PBEsol predicts that a sheet of ZnIn2S4 has an a-axis length of 3.863 Å, an average nearest-neighbor distance ⟨dNN⟩ of 2.414 Å and a height difference Δz between the highest and lowest atoms of 9.411 Å.
HSE06@PBE predicts that MgCd₂ZnS₄ [P3m1] (under uniaxial strain of -1.2% in the [11-20] direction) has a calculated energy band gap of 2.60 eV.
PBEsol predicts that scandium(III) oxide (Sc₂O₃) [R-3c] (under uniaxial strain of -1% in the [0001] direction) has an a-axis length of 5.335 Å, a lattice constant c of 14.02 Å, a crystal density of 3.977 g/cc, an average nearest-neighbor distance ⟨dNN⟩ of 2.059 Å, a shortest Sc–X distance (X in the first shell) of 2.059 Å and a largest Sc–ligand distance in the first coordination shell of 2.183 Å. In experiments on unstrained Sc2O3 (body-centred cubic, Ia-3), the density is 3.864 g/cm³.
PBEsol predicts that ε-iron monosilicide [P2₁3] ((111) biaxial strain, ε∥ = +2%, ε⊥ = 0) has a lowest optical phonon frequency at Γ (imaginary shown as negative) of 200.5 cm-1.